Hf3AlAs [Cmcm] by PBEsol => theoretical band gap 0.00 eV
monoclinic NiPtTe₁₀ [C2/m], +1% biaxial strain in the (001) plane by HSE06 => theoretical band gap 0.00 eV
tetragonal Pt₃PdCo₄ [P4mm], spins ferromagnetic by HSE06 => theoretical band gap 0.00 eV
triclinic C₆H₆In₂F₂O₄ [P1̄], at 1 GPa by r2SCAN+D3(BJ)-ATM+SOC => theoretical band gap 3.53 eV
rhombohedral CaGdPTe [R3m] by PBEsol (remark: doubtful: the gap is so narrow that the bands may be crossed or inverted) => theoretical band gap 0.10 eV
TaRh3B [Pm-3m] by HSE06 => theoretical band gap 0.00 eV
ScHfNO2 [I212121], +1% biaxial strain in the (001) plane by mBEEF => theoretical band gap 2.73 eV
orthorhombic Au₂ZnGeSe₄ [Pmn2₁] by evGW0@r2SCAN => theoretical band gap 1.34 eV
rhombohedral NaLi₃Au₄Br₈ [R3̄m], +2.4% biaxial strain in the (0001) plane by r2SCAN => theoretical band gap 3.10 eV
CO₂-III [Cmce], +2.4% uniaxial strain along [100] by r2SCAN-L => theoretical band gap 6.84 eV
C6N4 [P21/c], +0.8% biaxial strain in the (010) plane by DD-RSH-CAM => theoretical band gap 4.53 eV
trigonal Y₃PSb₂ [P3̄m1], -0.75% biaxial strain in the (0001) plane by LDA => theoretical band gap 0.00 eV
trigonal TiHf₂S₂Se₄ [P3m1], at 0.5 GPa by HSE06 => theoretical band gap 0.64 eV
orthorhombic VWAs₂ [Pmc2₁] by HSE06 => theoretical band gap 0.00 eV
tetragonal Ca₃W₂N₆ [I4/mmm], +1% biaxial strain in the (001) plane by PBEsol => theoretical band gap 0.00 eV
monoclinic HfGeO₄ [Cm] by HSE06 => theoretical band gap 4.75 eV
orthorhombic BaLa₂Hg₄ [Immm], on the lattice of BaSr2Hg4 by PBEsol => theoretical band gap 0.00 eV
orthorhombic BaYAlO₄ [Imma] by HSE06 => theoretical band gap 3.79 eV
trigonal TiSn₃SSe₇ [P3m1], -0.75% biaxial strain in the (0001) plane by PBEsol0 => theoretical band gap 1.26 eV
cubic NO2 [Im-3] by r2SCAN+D3(BJ) => theoretical band gap 3.07 eV
orthorhombic In₃GaAs₂Sb₂ [Amm2], +2% biaxial strain in the (010) plane, other dimensions held by r2SCANh => theoretical band gap 0.24 eV
tetragonal CrPt₆Pb [P4/mmm] by optB88-vdW => theoretical band gap 0.00 eV
hexagonal AuRhSe₂ [P6₃/mmc] by HSE06 => theoretical band gap 0.85 eV
Mn2N [Pnnm], -1% biaxial strain in the (001) plane by PBEsol => theoretical band gap 0.00 eV